First-principles data

ordered Sc0.25Ga0.25Al0.5N (space group P4mm) / MACE-MPA-0+D3(BJ) (machine-learned potential) / bulk modulus 221 GPa
AuAgIn (space group F-43m) / PET-MAD-S 1.6 (machine-learned potential) / bulk modulus 77 GPa